Simulation summary

compound  space group  case  theory  result
CuZr2(1 1 0) surface  C2/m, No. 12  6.0 Å film  PBEsol  density of states within about 0.2 eV of the Fermi energy 1.028 states/eV per atom
tetragonal WSi2(1 1 0) surface  I4/mmm, No. 139  15.9 Å film  r²SCAN+SOC  density of states within about 0.2 eV of the Fermi energy 0.332 states/eV per atom
MoSi2-type Ti2Pd(1 1 0) surface  I4/mmm, No. 139  4.4 Å film  LDA  density of states within about 0.2 eV of the Fermi energy 1.760 states/eV per atom
Mo3Sn(0001) surface  P63/mmc, No. 194  9.3 Å film  PW91  density of states within about 0.2 eV of the Fermi energy 0.467 states/eV per atom
Ta3CN2(0 1 0) surface  Amm2, No. 38  18.5 Å film  PBE  density of states within about 0.2 eV of the Fermi energy 0.348 states/eV per atom
Nb  -  (110)-oriented film, about 9 Å thick, with Mo for the outermost Nb  PBE  density of states within about 0.2 eV of the Fermi energy 0.949 states/eV per atom
LaO  Fm-3m, No. 225  -  PBE+D3  density of states within about 0.2 eV of the Fermi energy 0.411 states/eV per atom; average electron speed at the Fermi level 8.599 10⁵ m/s
Ag  -  (111)-oriented film, about 12 Å thick, with Al for the outermost Ag  PBEsol  density of states within about 0.2 eV of the Fermi energy 0.338 states/eV per atom